DFT results

Crystal; Case; Method; Remark; Result
Ga-Zn-O in the amorphous phase (Ga:Zn at. ratio 1:1); Zn atom (bonded to 4 O at 1.89 to 2.01 Å), no defects, quench #4; HSE06 on r2SCAN geometries; "such values missed their lab check; a learned potential made the glass"; nuclear quadrupole coupling constant C_Q of ⁶⁷Zn -18.7 MHz
amorphous mixed oxide of indium, gallium and zinc in the atomic proportions 1:3:6; "Zn atom (with a share of the trapped electrons; neighbours O at 2.01, 2.16 and 2.20 Å; nearest metal Zn at 2.39 Å; 2.74 Å from the defect) at interstitial H (charge -1; as a hydroxyl; nearest metals Zn at 2.3 Å, Zn at 2.5 Å, Ga at 2.6 Å, Ga at 2.6 Å and Zn at 2.7 Å)"; HSE06 on r2SCAN geometries; "such values missed their lab check; a learned potential made the glass; it may ionize in a larger cell; metals trap two of the electrons, and in HSE06 such forms are almost never as stable as charge +1"; "nuclear quadrupole coupling constant C_Q of ⁶⁷Zn 25.8 MHz; electric-field-gradient (EFG) asymmetry η 0.83"